Simulation summary

alpha-quartz SiO2 / non-SCC DFTB (tight binding) / ΔE (vs. C2221 phase): -6.42 meV atom⁻¹